r2SCAN gives TaRh7 [Fm-3m] a net magnetization of 0.00 μ_B/atom.
r2SCAN predicts that Zn2OS [I-42d] has a net magnetization of 0.00 μ_B/atom.
MS2 gives ZnBeGe2N4 [I-4] a net magnetization of 0.00 μ_B/atom.
r2SCAN predicts that TiCr5 [Cmmm] has a net magnetization of 0.29 μ_B/atom.